a learned potential, quasi-harmonic to first order, on a structure that the potential relaxed and DFT didn't run on Ga₈Ir₄Ru₄La [#139] finished: thermal expansion along c at 300 K by a learned potential = 10.7 10⁻⁶/K